Simulation summary

MoReS4 (space group P-6m2) / r²SCAN+rVV10 / net magnetic moment: 0.15 μB/atom